Calculated properties

Within r2SCAN, monoclinic Sc<sub>2</sub>Pt<sub>2</sub>Si (scandium platinum silicide) in C2/c is found to have an absorption of a small sphere in water (400 to 700 nm) of 17 μm²/μm³ and an absorption of a small sphere in water (700 to 1350 nm) of 5.4 μm²/μm³.